We ran r2SCAN+rVV10 with HSE06 band edges on the hexagonal BN(0001)/hexagonal CaAgAs(10-10) interface and found that its VBO (BN − CaAgAs) is -3.71 eV. When rhombohedral Al2O3(0001) on antifluorite Li2O(111) is calculated with r2SCAN+rVV10, the ideal work of separation (W_sep) is 1.70 J m⁻², the d_min (film–substrate) is 1.80 angstrom and the interface dipole potential step ΔV is 1.94 eV.